Calculated properties

Crystal, Symmetry, Method, Volume [Å³/atom]
LiYTeSe, R3m, DFT-HSE06, 26
ZnNi(CN)₂, "P4̄m2, tetragonal", DFT-r2SCAN, 12
LiFeS₂ (lithium iron sulfide), "I4̄2d, tetragonal", DFT-r2SCAN, 20
Sc₂NiGe (scandium nickel germanide), "Pnma, orthorhombic", DFT-PBE, 19